crystal	method	remark	result
Mo–ring bond cleavage in adsorbed Mo(cyclo[CCHCHCHCHCH]) on Mo(110), giving Mo* and cyclo[CCHCHCHCHCH]*	RPBE//rev-vdW-DF2	-	transition-state energy relative to the adsorbed reactant 0.52 eV
Si₂H₆(a) → 2 SiH₃(a) step on a tetragonal MoSi₂(112) slab with Si termination	optB88-vdW//rev-vdW-DF2	the same calculation in rev-vdW-DF2 missed its lab check; DFT didn't follow the whole path	transition-state energy relative to the adsorbed reactant 0.67 eV; transition-state energy referenced to the vapour-phase reactant 0.20 eV